DFT results

Hf$_3$Co$_2$Cu (#123), (110) surface plane, 6.7 Å thick film
functional: DFT-PBEsol
electron work function: 4.0 eV

WCoNi2Si5 (P3m1), (11-20) surface, 3.7 Å film
functional: DFT (r2SCAN)
electron work function: 4.7 eV

MgYPd$_2$ (#123), (110) surface plane, 4.8 Å thick film
functional: r²SCAN+D3(BJ)
electron work function: 3.4 eV

Ta2RuAl3 (P63/mmc), (10-10) surface, 13.3 Å film
functional: DFT (r2SCAN)
electron work function: 4.1 eV

Mg$_3$HfPd$_4$ (#123), (110) surface plane, 11.5 Å thick film
functional: WC
electron work function: 3.9 eV

Pt$_7$Pd$_2$ (#162), (0001) surface plane, 13.5 Å thick film
functional: DFT (r2SCAN)
electron work function: 5.8 eV

MgCuAs (P63mc), (10-10) surface, 14.2 Å film
functional: DFT (r2SCAN)
remark: doubtful
electron work function: 4.5 eV

ytterbium nickel borocarbide (#139), (100) surface plane, 3.5 Å thick film
functional: DFT (r2SCAN)
electron work function: 4.0 eV

ordered Sn$_{0.5}$Si$_2$Ge$_{1.5}$C (#44), (100) surface plane, 5.2 Å thick film
functional: GAM
electron work function: 4.4 eV

Ir7Rh3 (C2/m), (010) surface, 7.6 Å film
functional: DFT-PBEsol
electron work function: 5.5 eV

Pt$_2$CuIn (#139), (100) surface plane, 4.0 Å thick film
functional: DFT (r2SCAN)
electron work function: 4.8 eV

L12 Co$_3$Pd, (111) surface plane, 4.1 Å thick film
functional: DFT (r2SCAN)
electron work function: 4.9 eV

strontium digermanide (#166), (11-20) surface plane, 6.2 Å thick film
functional: DFT-PBEsol
electron work function: 3.2 eV

Sc$_2$Cr$_2$CSi$_2$ (#12), (100) surface plane, 4.2 Å thick film
functional: HSE12s
remark: doubtful
electron work function: 3.6 eV

NaGeSb (#186), (10-10) surface plane, 10.4 Å thick film
functional: MS-PBEl
electron work function: 3.6 eV

La4GeP2 (Cmcm), (110) surface, 8.1 Å film
functional: r²SCAN+SOC
electron work function: 2.3 eV

BaIr$_2$PdGa$_4$ (#166), (11-20) surface plane, 6.4 Å thick film
functional: DFT (r2SCAN)
electron work function: 3.8 eV

Ca$_2$Rh (#140), (100) surface plane, 10.4 Å thick film
functional: r²SCAN+SOC
electron work function: 2.6 eV

CrMnIrSi, (110) surface slab, ~8 Å thick, outermost Cr replaced by Ti
functional: DFT (r2SCAN)
remark: doubtful
electron work function: 4.2 eV

V$_2$W, (10-10) surface slab, ~11 Å thick ({211} of the parent cubic lattice), outermost V replaced by Nb
functional: DFT-PBEsol
electron work function: 3.7 eV

BaGa$_3$ (#194), (10-11) surface plane, 14.5 Å thick film
functional: DFT-PBEsol
electron work function: 3.6 eV

MoPt3Pd3 (P63/m), (0001) surface, 4.5 Å film
functional: optB88-vdW
electron work function: 5.5 eV

Zr$_6$GaBi$_2$ (#189), (10-10) surface plane, 6.6 Å thick film
functional: hybrid DFT (HSE06)
electron work function: 3.7 eV

Ti$_8$AlSb$_2$ (#12), (100) surface plane, 13.3 Å thick film
functional: DFT (r2SCAN)
electron work function: 4.0 eV

ordered Ta$_{0.5}$Nb$_{0.5}$C (#141), (101) surface plane, 8.0 Å thick film
functional: r²SCAN+SOC
electron work function: 3.6 eV

Mg$_3$AuAg$_2$, (101) surface slab, thickness ≈ 9 Å, indexed as {310} in the underlying cubic cell
functional: DFT (r2SCAN)
electron work function: 3.7 eV

molybdenum diphosphide (#36), (100) surface plane, 6.2 Å thick film
functional: hybrid DFT (HSE06)
electron work function: 4.4 eV

HfPt$_2$Au, (110) surface slab, ~12 Å thick, outermost Au replaced by Ag
functional: DFT-PBEsol
electron work function: 4.7 eV

ScHfP$_2$ (#141), (110) surface plane, 3.7 Å thick film
functional: HISS
electron work function: 3.6 eV

CuGeSiP3 (Cm), (010) surface, 7.5 Å film
functional: DFT-PBEsol
electron work function: 5.2 eV

chromium diphosphide, (100) surface slab, ~7 Å thick, outermost Cr replaced by W
functional: DFT (r2SCAN)
electron work function: 4.6 eV

TaMo$_3$S$_4$Se$_4$, tellurium incorporated on the sulfur sublattice ($\mathrm{Te_{S}}$) (site 2 of 4) in a sheet, substituted fraction x = 1/12
functional: DFT-PBEsol
remark: doubtful
electron work function: 5.3 eV